Simulation summary

Q: What does B3LYP-D4/C-PCM with no outer waters give for the aqueous [Ga(H$_2$NSO$_3$)(H$_2$O)$_5$]²⁺ ion (octahedral, singlet, ligand bound by 1 sulfuryl O; ligand, in any protonation state: sulfamate)?
A: The max. harmonic vib. freq. is 3786 cm^-1.

Q: What does scalar-relativistic ωB97M-V give for the Sc + In system (two neutral atoms in free space) (pair energy minus the sum of the isolated-atom energies, lowest state found) (remark: not checked against measurements)?
A: The energy relative to the separated atoms at R = 2.2 Å is 1.302 eV, the energy relative to the separated atoms at R = 2.4 Å is 0.108 eV and the energy relative to the separated atoms at R = 2.6 Å is -0.412 eV.

Task: estimate the HSE06 on r2SCAN geometries result for antimony on a phosphorus site at an antiphase domain boundary lying on (110) in indium phosphide in F-43m (after a lateral shift from the ideal structure, charge state 0) (remark: not checked against measurements; the reference site may not be converged).
Answer: E$_{seg}$ at the site nearest the fault plane, negative for binding -0.176 eV

Task: estimate the optB88-vdW//rev-vdW-DF2 result for WO$_2$F* → WOF* + O* on the Si-terminated tetragonal WSi$_2$(112) surface (remark: this method puts whole depositions too far uphill; the surface itself rearranges).
Answer: reaction energy E$_{rxn}$, non-interacting separate adsorbates 0.05 eV

Task: estimate the rev-vdW-DF2 result for cyclo-C(CO)CHCHCHCH_ads at the Rh(211) surface.
Answer: minimum adsorbate–surface O–Rh distance 2.11 Å, minimum adsorbate–surface C–Rh distance 2.04 Å, adsorbate O–C bond length 1.28 Å and r$_{max}$(C–C), adsorbate-internal bonds 1.48 Å

Task: estimate the DFT (r2SCAN) result for the $\mathrm{Mn_{Ga}}$ defect in β-gallium(III) oxide in C2/m (ground-state structure at each charge state q) (remark: the supercell may bias an open shell's anisotropy; not checked against measurements).
Answer: slope of the defect formation energy versus biaxial strain in the (001) plane (tensile positive) for charge state 0 -20 meV/% and formation energy change per unit tensile strain under [100] uniaxial stress, defect charge 0 21 meV/%

Task: estimate the transition-state theory on r2SCAN+rVV10 result for tricarbonyl(cycloheptatriene)molybdenum adsorbed on Ru(0001) (clean surface) (A = 1.01 nm² per cell) (remark: the adsorbed molecule has a nearly broken bond).
Answer: Arrhenius desorption activation energy of the intact molecule at 250 °C 5.30 eV, log10 of the pre-exponential factor for molecular desorption in s⁻¹ at 250 °C 20.3, lg(k$_{des}$/s⁻¹), molecular desorption, T = 150 °C -42.9, lg(k$_{des}$/s⁻¹), molecular desorption, T = 250 °C -30.8, lg(k$_{des}$/s⁻¹), molecular desorption, T = 350 °C -22.6 and lg(k$_{des}$/s⁻¹), molecular desorption, T = 450 °C -16.7

Q: What does DFT (r2SCAN) give for lithium niobate(01-12) surface in R3c (LiNbO3-type structure, 18.7 Å slab, relaxed in the 1×1 cell, cut between atomic planes 0.98 Å apart, with Li outermost on one side and O on the other, on the side cut with Li outermost, for the Nb atom 1.85 Å below the outermost atom) (remark: may depend on the slab's thickness)?
A: The outward displacement from the ideal bulk position is 0.08 Å, the lateral atomic relaxation from the bulk-truncated position is 0.04 Å, the Bader effective charge Q is 2.81 e and the nearest Nb–O separation is 1.824 Å.

Task: estimate the DFT (r2SCAN) result for an O atom (neighbours Ga at 1.88 Å (which has 4 O), Ga at 1.93 Å (5 O), Ga at 1.98 Å (5 O)) in amorphous oxide of In and Ga in the atomic ratio 1:1 (melt-quench model no. 2, without defects) (remark: not checked against measurements; a learned potential made the glass).
Answer: initial-state O 1s core-level binding energy shift relative to the O average in the defect-free film 0.47 eV

Q: What does HSE06-D3(BJ)//r2SCAN+rVV10 with a CCSD(T) cluster correction give for the etch step (*Si)2(*SiF)Si• + HBr(g) → (*Si)2(*SiF)SiBr + H(g) (the dangling bond taking Br from HBr) on Si(100)-(2×1):F with one F on each dimer atom (surface area of 1.18 nm² per cell) (remark: not checked against measurements)?
A: The adsorption energy of the unreacted molecule (negative = exothermic) is -0.29 eV, the E$_{rxn}$, isolated reactants to isolated products is 0.30 eV, the reaction energy to the adsorbed products, referenced to the separated reactants, excluding desorption is 0.29 eV and the desorption energy of the volatile product is 0.01 eV.

Q: What does scalar-relativistic Hartree-Fock give for an isolated pair of neutral As and Y atoms (lowest electronic state found, head-on collision, by centre-of-mass energy) (remark: not checked against measurements)?
A: The closest-approach distance at 1000 eV is 0.619 Å and the closest-approach distance at 3000 eV is 0.4371 Å.

Q: What does r2SCAN+rVV10 with HSE06 band edges + a polaron self-interaction correction give for the $\mathrm{B_{Ge}}$ defect in cristobalite-like germanium diselenide in I-42d (remark: a charge may not be stable; this method missed its lab check)?
A: The E(0/-) - E$_{VBM}$ is 0.59 eV and the E$_{CBM}$ - E(0/-) is 1.79 eV.

Task: estimate the r2SCAN+rVV10 result for SiCl$_4$ on Cl-functionalized α-cristobalite SiO$_2$(101) (4.9 Cl per nm²) (0.61 intact molecules per nm²).
Answer: shortest adsorbate-surface Cl···Cl contact (non-bonded) 3.44 Å and largest change in Si–Cl bond distance upon adsorption -0.002 Å

Task: estimate the transition-state theory on HSE06-D3(BJ)//r2SCAN+rVV10 result for the reaction O-H* + Ru(tmm)(CO)3 → O-Ru(CO)3(tmm·H)* (Ru(tmm)(CO)3 = tricarbonyl(trimethylenemethane)ruthenium) at a full inhibitor layer of bis(dimethylamino)dimethylsilane (bound by SiMe2(NMe2)2 + H* → SiC4H12N* + C2H7N; 2.0 per nm²), less one molecule per cell, on β-Si$_3$N$_4$(0001) with 6.0 OH/nm² and 6.0 NH/nm² (at a gas pressure of 10 Pa, in a 1.50 nm² simulation cell) (remark: not checked against measurements; the slab has a lower form; with estimated vibrations).
Answer: Arrhenius activation energy at 250 °C, relative to the adsorbed state 1.42 eV, log10 of the forward rate constant from the adsorbed state (s⁻¹) at 250 °C -1.3, log10 of the back-reaction rate constant in s⁻¹ at 250 °C 2.8 and log10 of the forward turnover frequency in s⁻¹ at 250 °C, neglecting the reverse reaction -8.1

Q: What does r2SCAN+rVV10 with PBEsol's Born charges and ε∞ give for perovskite SrZrO3 ((110) film at -2% biaxial strain, space group Pnma, pseudocubic axes a ≤ b, single domain at 0 K and fixed strain) (remark: not checked against measurements)?
A: The ⟨ε$_s$⟩ is 29.4, the static dielectric constant ε$_s$ normal to the film plane is 34.2, the a-axis static dielectric constant is 31.0, the b-axis static dielectric constant is 31.0 and the static k value in the c direction is 26.1.

Task: estimate the HSE06-D3//r2SCAN+rVV10 result for SiMe3Cl adsorbed on hydroxylated wurtzite ZnO(10-10), with 3.0 terminal OH, 3.0 bridging OH and 3.0 H2O per nm² (coverage 0.75 per nm², reacted: split into SiC3H10O (with OH from the surface, unbound) and Cl (on Zn), 1 Si-Cl bond opened) (remark: not checked against measurements; other products may be lower).
Answer: energy change on reactive adsorption of the gas-phase molecule (negative if exothermic) -1.46 eV